Formula & Symmetry & System & Functional & Remark & Electron effective mass [mₑ] \\
\hline
LiHgAs$_3$O$_6$ & R3 & - & DFT-LDA & - & 0.84 \\
TaNbO$_5$ & P2$_1$/m & biaxial ε$_∥$ = -4.5%, (001) plane & DFT (PBE) & - & 0.38 \\
Li$_6$Hf$_2$O$_7$ & C2/c & +3% (001) biaxial strain, out-of-plane dimension fixed & DFT (PBE) & - & 0.77 \\
Al4PAs3 & Pc & on the lattice of Ga4PAs3 & DFT-LDA & doubtful & 0.31 \\
Al3As2Sb & P3m1 & - & DFT-LDA & - & 0.09 \\
BiSbSe3 & C2 & - & DFT (PBE) & - & 0.28 \\
HfTi3O8 & C2/m & - & r2SCAN meta-GGA & doubtful & 1.00 \\
PbSnO$_2$ & P4mm & - & DFT-LDA & - & 0.25 \\
K$_2$TaNbO$_6$ & R3m & +4.5% (0001) biaxial strain, out-of-plane dimension fixed & PW91 & - & 1.62 \\
PbGe$_3$Si$_2$N$_8$ & Pm & -3.6% [010] uniaxial strain, lateral dimensions fixed & DFT (PBE) & - & 0.36 \\
TiSi$_3$O$_8$ & Immm & - & DFT (PBEsol) & - & 1.46 \\
SnSi$_2$O$_6$ & C2 & in the unit cell of GeSi$_2$O$_6$ & DFT (PBE) & - & 0.54 \\
Ag$_2$AlInTe$_4$ & I$\bar{4}$ & - & r2SCAN meta-GGA & - & 0.11 \\
YScIn$_2$N$_4$ & Pm & - & r2SCAN meta-GGA & - & 0.26 \\
SnSi$_{11}$ & C2 & - & GFN1-xTB (tight binding) & doubtful: the gap is so narrow that the bands may be inverted & 0.34 \\
lithium indium oxide & P4/nmm & - & DFT-LDA & - & 0.42 \\